Calculated properties

crystal	symmetry	theory	result
NaSn(AsO4)(CO3)	P21, no. 4	r2SCAN meta-GGA	electrons per atom (filled shells, Sn 5s) 0.6; band centre from the valence band top (filled shells, Sn 5s) -7.50 eV; electrons per atom (filled shells, Sn 5p) 0.9; band centre from the valence band top (filled shells, Sn 5p) -5.11 eV; electrons per atom (filled shells, C 2p) 1.4; band centre from the valence band top (filled shells, C 2p) -5.32 eV
Co2Ni3As2	Ibam	r2SCAN meta-GGA	electrons per atom (filled shells, Co 3d) 7.9; band centre from the Fermi level (filled shells, Co 3d) -2.15 eV; electrons per atom (filled shells, Ni 3d) 8.9; band centre from the Fermi level (filled shells, Ni 3d) -1.99 eV; electrons per atom (filled shells, As 4s) 1.6; band centre from the Fermi level (filled shells, As 4s) -12.98 eV
Ti3GaH (titanium gallium hydride)	Pm-3m, no. 221	r2SCAN meta-GGA	electrons per atom (filled shells, H 1s) 1.2; band centre from the Fermi level (filled shells, H 1s) -7.19 eV
ScRuSn2	I4/mmm	r2SCAN meta-GGA	electrons per atom (filled shells, Sn 5p) 2.6; band centre from the Fermi level (filled shells, Sn 5p) -3.35 eV
LaSn2Sb	P4/mmm	r²SCAN+rVV10	electrons per atom (filled shells, La 5d) 2.3; band centre from the Fermi level (filled shells, La 5d) -3.16 eV; electrons per atom (filled shells, La 4f) 0.3; band centre from the Fermi level (filled shells, La 4f) -1.22 eV; electrons per atom (filled shells, Sn 5s) 1.5; band centre from the Fermi level (filled shells, Sn 5s) -6.97 eV
YMnAlO5	Pbam	r²SCAN+U	electrons per atom (filled shells, O 2p) 5.0; band centre from the valence band top (filled shells, O 2p) -2.48 eV
Cs3UNp2S6 (cesium uranium neptunium sulfide)	C2/m, no. 12	r²SCAN+rVV10	electrons per atom (filled shells, Np 5f) 4.1; band centre from the Fermi level (filled shells, Np 5f) -1.24 eV; electrons per atom (filled shells, S 3p) 4.8; band centre from the Fermi level (filled shells, S 3p) -3.76 eV
La-Y-In compound LaYIn2	Fm-3m, no. 225	r2SCAN meta-GGA	electrons per atom (filled shells, La 5d) 2.4; band centre from the Fermi level (filled shells, La 5d) -2.06 eV; electrons per atom (filled shells, La 4f) 0.2; band centre from the Fermi level (filled shells, La 4f) -1.04 eV; electrons per atom (filled shells, Y 4d) 1.9; band centre from the Fermi level (filled shells, Y 4d) -1.76 eV
C4H10Cl2N2NiO2	P21/c, no. 14	r²SCAN+rVV10	electrons per atom (filled shells, N 2p) 3.6; band centre from the valence band top (filled shells, N 2p) -4.14 eV; electrons per atom (filled shells, H 1s) 0.5; band centre from the valence band top (filled shells, H 1s) -5.97 eV; electrons per atom (filled shells, Ni 3d) 8.3; band centre from the valence band top (filled shells, Ni 3d) -1.31 eV
C8H6Br2O4	P21/c, no. 14	r²SCAN+rVV10	electrons per atom (filled shells, Br 4p) 5.0; band centre from the valence band top (filled shells, Br 4p) -2.64 eV
In6WO12 (indium tungsten oxide)	R-3, no. 148	r2SCAN meta-GGA	electrons per atom (filled shells, O 2p) 4.9; band centre from the valence band top (filled shells, O 2p) -1.98 eV
Ca-Mg-Ni compound Ca2MgNi2	C2/c, no. 15	r2SCAN meta-GGA	electrons per atom (filled shells, Ni 3d) 9.1; band centre from the Fermi level (filled shells, Ni 3d) -1.48 eV
AuTeO4	C2/m, no. 12	r2SCAN meta-GGA	electrons per atom (filled shells, O 2p) 4.9; band centre from the valence band top (filled shells, O 2p) -4.18 eV
Ti3Rh5Pd	P63/mcm	r2SCAN meta-GGA	electrons per atom (filled shells, Ti 3d) 2.7; band centre from the Fermi level (filled shells, Ti 3d) -2.76 eV; electrons per atom (filled shells, Rh 4d) 8.3; band centre from the Fermi level (filled shells, Rh 4d) -3.03 eV; electrons per atom (filled shells, Pd 4d) 9.3; band centre from the Fermi level (filled shells, Pd 4d) -3.50 eV
Nb4GeC2	Cmcm, no. 63	r2SCAN meta-GGA	electrons per atom (filled shells, C 2p) 3.2; band centre from the Fermi level (filled shells, C 2p) -4.51 eV
Th-Ir-Al compound ThIrAl	P-62m, no. 189	r2SCAN meta-GGA	electrons per atom (filled shells, Al 3p) 2.0; band centre from the Fermi level (filled shells, Al 3p) -2.90 eV